Computed values

According to r²SCAN+rVV10, the band of the bend of SiH bonded to Ge and two Si (mixed with the bend of SiH bonded to three Si; the higher in wavenumber of 2 such; one mode per cell) at the reacting site after the step SiH2* → SiH* + H* (bridging neighbouring atoms of two dimers in one row (Si and Ge)) on Si(001)-2×1 without spectator adsorbates (2.4 nm² cell) (remark: not checked against measurements; this method's intensities are noisy on Si and Ge, and weak ones by twofold or more; the product may have lower forms) has an absolute IR intensity A per cell (E-field perpendicular to the surface) of 0.1 km/mol. At the GGA-PBEsol level, the band of the bend of OH bonded to Si (mixed with the motion of the slab's own bonds; the lower in wavenumber of 2 such; one mode per cell) at the reacting site after the step O-H* + SiH2I2 → O-SiH2I* + HI on OH-terminated α-cristobalite SiO2(101) with 4.9 single Si-OH groups per nm² (1.6 nm² cell) (remark: not checked against measurements; the product may have lower forms; less sure, as it couples to atoms that were held; rough, from few k-points) shows an integrated IR absorption intensity per cell, summed over both in-plane polarisations of 230 km/mol.